According to DFT-r2SCAN, TaRu5 (No. 189) has a ρλ figure of merit of 7.7 10⁻¹⁶ Ω m², a ρ0λ along the optimal transport axis of 7.1 10⁻¹⁶ Ω m², a worst-axis ρλ product of 8.0 10⁻¹⁶ Ω m² and a current spin polarisation (positive for majority spin) of 0.00 %.
At the DFT-r2SCAN level, Sr2Zn2Al (No. 71) shows a ρλ figure of merit of 16.9 10⁻¹⁶ Ω m², a ρ0λ along the optimal transport axis of 10.6 10⁻¹⁶ Ω m², a worst-axis ρλ product of 33.0 10⁻¹⁶ Ω m² and a current spin polarisation (positive for majority spin) of 0.00 %.
At the DFT-r2SCAN level, TaZnAl (No. 38) shows a ρλ figure of merit of 32.2 10⁻¹⁶ Ω m², a ρ0λ along the optimal transport axis of 26.5 10⁻¹⁶ Ω m², a worst-axis ρλ product of 37.1 10⁻¹⁶ Ω m² and a current spin polarisation (positive for majority spin) of 0.00 %.
At the DFT-r2SCAN level, Ta3WTe2S6 (No. 44) shows a ρλ figure of merit of 29.3 10⁻¹⁶ Ω m², a ρ0λ along the optimal transport axis of 17.2 10⁻¹⁶ Ω m², a worst-axis ρλ product of 499.5 10⁻¹⁶ Ω m² and a current spin polarisation (positive for majority spin) of 0.00 %.
According to DFT-r2SCAN, YThCo4B4 (P4/mmm) has a ρλ figure of merit of 17.8 10⁻¹⁶ Ω m², a ρ0λ along the optimal transport axis of 12.7 10⁻¹⁶ Ω m², a worst-axis ρλ product of 22.3 10⁻¹⁶ Ω m² and a current spin polarisation (positive for majority spin) of 0.00 %.
According to DFT-r2SCAN, Ho2Ir2Si (No. 71) has a ρλ figure of merit of 13.6 10⁻¹⁶ Ω m², a ρ0λ along the optimal transport axis of 7.7 10⁻¹⁶ Ω m², a worst-axis ρλ product of 26.0 10⁻¹⁶ Ω m² and a current spin polarisation (positive for majority spin) of 0.00 %.
At the DFT-r2SCAN level, Zr2Au (No. 139) shows a ρλ figure of merit of 20.3 10⁻¹⁶ Ω m², a ρ0λ along the optimal transport axis of 19.6 10⁻¹⁶ Ω m², a worst-axis ρλ product of 21.6 10⁻¹⁶ Ω m² and a current spin polarisation (positive for majority spin) of 0.00 %.
At the DFT-r2SCAN level, InHf3N2 (No. 194) shows a ρλ figure of merit of 21.8 10⁻¹⁶ Ω m², a ρ0λ along the optimal transport axis of 20.5 10⁻¹⁶ Ω m², a worst-axis ρλ product of 25.0 10⁻¹⁶ Ω m² and a current spin polarisation (positive for majority spin) of 0.00 %.
At the r²SCAN+rVV10 level, Sr9Bi3N2 (No. 164) shows a ρλ figure of merit of 57.2 10⁻¹⁶ Ω m², a ρ0λ along the optimal transport axis of 54.0 10⁻¹⁶ Ω m², a worst-axis ρλ product of 64.8 10⁻¹⁶ Ω m² and a current spin polarisation (positive for majority spin) of 0.00 %.